ZrPd₈Al₂ (Immm) by r2SCAN => states at the Fermi level 0.35 per eV per atom
Sc₂AuZn₃ (Pmm2) by r2SCAN => states at the Fermi level 0.50 per eV per atom
Mn17Si2C4 (P21/m) by r2SCAN => states at the Fermi level 0.50 per eV per atom
BaGaTeO₆ (P3̄1c) by r2SCAN => states at the Fermi level 0.69 per eV per atom
Dy₂Fe₁₇C₃ (R3̄m) by r2SCAN => states at the Fermi level 0.51 per eV per atom
La2YSnN (P4/mmm) by r2SCAN+rVV10 => states at the Fermi level 0.67 per eV per atom
Mg₄Ir₇As₆ (Im3̄m) by r2SCAN => states at the Fermi level 0.35 per eV per atom
SmFe4Al8 (I4/mmm) by r2SCAN => states at the Fermi level 0.51 per eV per atom